## Sr2HfBiO6 (P21/c, no. 14)
HSE06 hybrid DFT results
remark: doubtful: a missing or small moment may come from starting with too little spin, or none
calculated band gap: 0.00 eV

## CoNiB (Fdd2, no. 43), (010)-oriented surface, 4.6-Å-thick slab
PBEsol+SOC results
calculated band gap: 0.00 eV

## In3Ga3STe5 (Cm), sheet, 2 layers
HISS results
calculated band gap: 1.90 eV

## MgIn2Ga2 (P4/mbm, no. 127), (100)-oriented surface, 7.2-Å-thick slab
HSE06 hybrid DFT results
calculated band gap: 0.00 eV

## Sn2HgS3 (I4/mmm, no. 139), (100)-oriented surface, 7.9-Å-thick slab
HSE06 hybrid DFT results
calculated band gap: 1.93 eV

## Pd5Sn (Cmmm, no. 65), (100)-oriented surface, 8.0-Å-thick slab
r2SCAN+SOC results
calculated band gap: 0.00 eV

## WTi2VC4, film, in (11-20) orientation,, t ≈ 8 Å, outermost Ti atoms replaced with Ta
HSE06 hybrid DFT results
calculated band gap: 0.00 eV

## TiIr, film, in (010) orientation,, ~8 Å thick ({110} of the parent tetragonal lattice), outermost Ir replaced by Ni
MS-PBEl results
calculated band gap: 0.00 eV